With r²SCAN, we obtain for a (100)-oriented surface of tetragonal Mg<sub>4</sub>Bi<sub>2</sub>N (magnesium bismuth nitride) (I4/mmm, #139) (d<sub>slab</sub> = 8.7 Å) a density of states within about 0.2 eV of the Fermi level of 0.322 states/eV per atom.

Calculations on a (100)-oriented surface of orthorhombic HfFeP (hafnium iron phosphide) (Pnma, #62) (d<sub>slab</sub> = 6.2 Å) with GGA-PBEsol yield a density of states within about 0.2 eV of the Fermi level of 0.851 states/eV per atom.

With rVV10, we obtain for a (100)-cut slab of PdZrSb<sub>2</sub> (palladium zirconium antimonide) (with a thickness of about 8 Å, orientation given in the ordered crystal's own axes) a density of states within about 0.2 eV of the Fermi level of 0.709 states/eV per atom.

With rev-vdW-DF2, we obtain for a 2D form of monoclinic Zr<sub>3</sub>TiSe<sub>2</sub>Te<sub>6</sub> (P2/m, #10) (2-layer slab) a density of states within about 0.2 eV of the Fermi level of 0.312 states/eV per atom.

Calculations on a (100)-oriented surface of orthorhombic intermetallic Sc<sub>5</sub>Bi (Cmmm, #65) (d<sub>slab</sub> = 8.9 Å) with r²SCAN yield a density of states within about 0.2 eV of the Fermi level of 1.626 states/eV per atom.

With GGA-PBEsol, we obtain for a (100)-oriented surface of monoclinic intermetallic Mg<sub>5</sub>HfAu<sub>6</sub> (C2/m, #12) (d<sub>slab</sub> = 7.0 Å) a density of states within about 0.2 eV of the Fermi level of 0.438 states/eV per atom.

With GGA-PBEsol, we obtain for a (10-10)-oriented surface of rhombohedral intermetallic PdNiCu<sub>2</sub> (R-3m, #166) (d<sub>slab</sub> = 6.7 Å) a density of states within about 0.2 eV of the Fermi level of 0.981 states/eV per atom, a spin polarisation near the Fermi level of -42.73 % and a largest spin moment on one atom of 0.619 μB.

Calculations on monoclinic intermetallic La<sub>2</sub>CoAg (P2<sub>1</sub>/m, #11) with r2SCAN+rVV10 yield a density of states within about 0.2 eV of the Fermi level of 0.692 states/eV per atom.

Calculations on rhombohedral In<sub>5</sub>N<sub>4</sub>P (R3m, #160) with r2SCAN+D4+SOC yield a density of states within about 0.2 eV of the Fermi level of 0.060 states/eV per atom.

Calculations on a (100)-oriented surface of tetragonal intermetallic MnAu<sub>2</sub>Ag (I-4m2, #119) (d<sub>slab</sub> = 8.0 Å) with LDA (remark: doubtful) yield a density of states within about 0.2 eV of the Fermi level of 0.558 states/eV per atom and a spin polarisation near the Fermi level of -28.44 %.

With HSE, we obtain for a (100)-oriented surface of tetragonal intermetallic TaCoNi<sub>2</sub> (I-4m2, #119) (d<sub>slab</sub> = 5.4 Å) a density of states within about 0.2 eV of the Fermi level of 0.628 states/eV per atom.

With PBEsol+SOC, we obtain for a (001)-oriented surface of NaCl-type ThC (d<sub>slab</sub> = 13.2 Å) a density of states within about 0.2 eV of the Fermi level of 0.494 states/eV per atom.

Calculations on a (11-20)-oriented surface of hexagonal intermetallic SrPtGa (P-6m2, #187) (d<sub>slab</sub> = 8.6 Å) with GGA-PBEsol (remark: doubtful) yield a density of states within about 0.2 eV of the Fermi level of 0.526 states/eV per atom.

Calculations on a (100)-oriented surface of tetragonal Pr<sub>2</sub>O<sub>2</sub>Te (I4/mmm, #139) (d<sub>slab</sub> = 5.9 Å) with GGA-PBEsol yield a density of states within about 0.2 eV of the Fermi level of 2.410 states/eV per atom, a spin polarisation near the Fermi level of 97.48 % and a largest spin moment on one atom of 1.850 μB.

With r2SCAN+D3(BJ), we obtain for a (101)-oriented surface of tetragonal CaLa<sub>2</sub>Cu<sub>2</sub>O<sub>6</sub> (calcium lanthanum copper oxide) (I4/mmm, #139) (d<sub>slab</sub> = 7.4 Å) a density of states within about 0.2 eV of the Fermi level of 0.438 states/eV per atom.

With GGA-PBEsol, we obtain for a (11-20)-oriented surface of rhombohedral intermetallic NiAgCu<sub>2</sub> (R3m, #160) (d<sub>slab</sub> = 6.6 Å) a density of states within about 0.2 eV of the Fermi level of 0.681 states/eV per atom, a spin polarisation near the Fermi level of -32.37 % and a largest spin moment on one atom of 0.478 μB.

With r2SCAN+SOC, we obtain for a (10-11)-oriented surface of rhombohedral intermetallic Pt<sub>3</sub>Cu<sub>2</sub> (R-3m, #166) (d<sub>slab</sub> = 9.4 Å) a density of states within about 0.2 eV of the Fermi level of 0.921 states/eV per atom.

Calculations on a (11-20)-oriented surface of hexagonal intermetallic Sc<sub>3</sub>Zr (P-6m2, #187) (d<sub>slab</sub> = 4.9 Å) with HISS yield a density of states within about 0.2 eV of the Fermi level of 0.722 states/eV per atom.

Calculations on tetragonal CaPt<sub>2</sub>GaSi (calcium platinum gallium silicide) (P4/nmm, #129) with HSE yield a density of states within about 0.2 eV of the Fermi level of 0.451 states/eV per atom.

Calculations on a (010)-oriented surface of orthorhombic intermetallic La<sub>4</sub>RuIr (Cmmm, #65) (d<sub>slab</sub> = 14.2 Å) with r²SCAN yield a density of states within about 0.2 eV of the Fermi level of 0.716 states/eV per atom.

With r2SCAN+SOC, we obtain for a (100)-oriented surface of monoclinic VTaC<sub>2</sub> (vanadium tantalum carbide) (C2/m, #12) (d<sub>slab</sub> = 12.9 Å) a density of states within about 0.2 eV of the Fermi level of 0.416 states/eV per atom.

With HSE12s, we obtain for a (0001)-oriented surface of hexagonal intermetallic MoPt<sub>3</sub>Ni<sub>3</sub> (P6<sub>3</sub>/m, #176) (d<sub>slab</sub> = 10.7 Å) a density of states within about 0.2 eV of the Fermi level of 0.637 states/eV per atom.

With HISS, we obtain for the (010) surface of In4HgTe3 (P2/c) (8.7 Å film) a density of states within about 0.2 eV of the Fermi level of 0.259 states/eV per atom.

With r²SCAN, we obtain for a (0001)-oriented surface of rhombohedral intermetallic AgCu<sub>2</sub>Al<sub>4</sub> (R-3m, #166) (d<sub>slab</sub> = 15.3 Å) (remark: doubtful) a density of states within about 0.2 eV of the Fermi level of 0.303 states/eV per atom.

With BEEF-vdW, we obtain for the (010) surface of Zr2S3 (C2/m) (5.4 Å film) a density of states within about 0.2 eV of the Fermi level of 0.565 states/eV per atom.

Calculations on MgTi2Ga2 (P4/mbm) with LDA yield a density of states within about 0.2 eV of the Fermi level of 0.631 states/eV per atom.

Calculations on a (010)-oriented surface of orthorhombic intermetallic LaYPd<sub>2</sub>In<sub>4</sub> (Amm2, #38) (d<sub>slab</sub> = 6.8 Å) with HSE yield a density of states within about 0.2 eV of the Fermi level of 0.548 states/eV per atom.

With HSE, we obtain for tetragonal intermetallic Ni<sub>4</sub>Cu<sub>3</sub> (I4/mmm, #139) a density of states within about 0.2 eV of the Fermi level of 0.352 states/eV per atom, a spin polarisation near the Fermi level of -40.13 % and a largest spin moment on one atom of 0.909 μB.

Calculations on a (11-20) film of IrCu3Al6 (about 8 Å thick) with WC yield a density of states within about 0.2 eV of the Fermi level of 0.279 states/eV per atom.

Calculations on the (001) surface of Te (Pm-3m) (9.7 Å film) with r2SCAN+SOC (remark: doubtful) yield a density of states within about 0.2 eV of the Fermi level of 0.609 states/eV per atom.

Calculations on the (110) surface of Ca4PdIn (C2/c) (14.5 Å film) with MGGAC yield a density of states within about 0.2 eV of the Fermi level of 0.516 states/eV per atom.

With LDA, we obtain for a (10-10)-cut slab of RbVBr<sub>3</sub> (rubidium vanadium bromide) (thickness ~13 Å, Cs replacing the outermost Rb atoms) a density of states within about 0.2 eV of the Fermi level of 0.260 states/eV per atom, a spin polarisation near the Fermi level of 32.21 % and a largest spin moment on one atom of 2.750 μB.